{"formula": "Ru2SrGeAs", "sg": "I4mm", "xc": "DFT-LDA", "formation energy per atom [eV/atom]": -0.62}
{"formula": "Zn3SnSe2STe", "sg": "Cm", "xc": "PET-MAD-S 1.6 (machine-learned potential)", "formation energy per atom [eV/atom]": -0.60}
{"formula": "HfCa2S4", "sg": "I4/mmm", "xc": "hybrid DFT (HSE06)", "formation energy per atom [eV/atom]": -1.82}
{"formula": "monoclinic Cu2SiS3", "sg": "Cc", "xc": "PET-MAD-S 1.6 (machine-learned potential)", "formation energy per atom [eV/atom]": -0.57}
{"formula": "HgAg2SiSTe3", "sg": "Cm", "xc": "rev-vdW-DF2", "formation energy per atom [eV/atom]": -0.12}
{"formula": "Hf2ZrGeO8", "sg": "I-4", "xc": "DFT (PBEsol)", "formation energy per atom [eV/atom]": -3.10}
{"formula": "K2FBr", "sg": "R-3m", "xc": "SG4", "formation energy per atom [eV/atom]": -2.13}
{"formula": "Ga2Na2SSe3", "sg": "C2", "xc": "hybrid DFT (HSE06)", "formation energy per atom [eV/atom]": -1.01}
{"formula": "ScGe2NbO6", "sg": "Amm2", "xc": "LAK", "remark": "doubtful: it includes the strain energy of another functional's geometry", "formation energy per atom [eV/atom]": -2.40}
{"formula": "ScYSe2", "sg": "R3m", "xc": "PET-MAD-S 1.6 (machine-learned potential)", "formation energy per atom [eV/atom]": -1.92}
{"formula": "Cd3Be2STe4", "sg": "Imm2", "xc": "DFT (r2SCAN)", "formation energy per atom [eV/atom]": -0.57}
{"formula": "TiCu2Te3", "sg": "Imm2", "xc": "DFT-LDA", "remark": "doubtful: it includes the strain energy of another functional's geometry", "formation energy per atom [eV/atom]": -0.17}